According to PBEsol, the (01-12) surface plane of BaZnO$_{2}$ [P3$_{1}$21] has an IP of 4.39 eV.

At the r2SCAN level, Sr$_{2}$Pd$_{2}$Al [Fdd2] shows a bulk modulus B$_{0}$ of 54 GPa.

At the r2SCAN+U level, Li2CoO3 [C2/m] shows a ρ$_{calc}$ of 4.20 g/cm³ and an energy above the lowest-energy combination of other phases of -10 meV atom⁻¹.

At the PBEsol level, Ni24OsSi7 [Pm-3m] (remark: the magnetic order is undecided) shows a magnetization M of 0.00 μB/atom.

At the r2SCAN+rVV10 level, BiSe [Cmcm] shows a magnetization M of 0.00 μB/atom.

According to r2SCAN, Nb$_{4}$AlC$_{2}$ [P6$_{3}$/mmc] has a magnetization M of 0.00 μB/atom.

At the r2SCAN with the RPA's correction level, a neutral Pd vacancy in Pd2Al [I4/mmm] shows a V_Pd formation energy (RPA-corrected) of 1.89 eV.

At the r2SCAN level, K2Cu3Si4O8Te2 [P-3m1] shows a formation energy per atom of -1.99 eV/atom.

At the r2SCAN+rVV10 level, La$_{2}$AsN [R-3m] shows a magnetization M of 0.00 μB/atom.

According to r2SCAN+rVV10, Tl$_{2}$S [P6$_{3}$/mmc] has a magnetization M of 0.00 μB/atom.

At the r2SCAN level, TaZnAl$_{2}$ [P4/mmm] shows a formation energy per atom of -0.04 eV/atom.

At the r2SCAN level, SrHf$_{2}$ZrN$_{4}$ [P2/m] shows a V/N of 12.9 Å3/atom.

At the HSE06 level, BaSn$_{2}$As$_{2}$ [R-3m] shows an E$_{g}$ (HSE06, freestanding monolayer) of 1.25 eV.

At the optB86b-vdW level, Ac2CoSi [R3m] shows a magnetization M of 0.00 μB/atom.

According to r2SCAN, Ba2Ti3NbAs4O2 [Cmmm] has a largest atomic magnetic moment of 0.47 μB, a magnetic polarization J of 0.00 T, a magnitude of the spin polarization at the Fermi level of 0.00 % and a FM stabilisation energy against the most favourable competing order of -30 meV per magnetic atom.

According to r2SCAN+rVV10, Nb$_{3}$Au$_{2}$TlC$_{2}$ [P3m1] has a magnetization M of 0.00 μB/atom.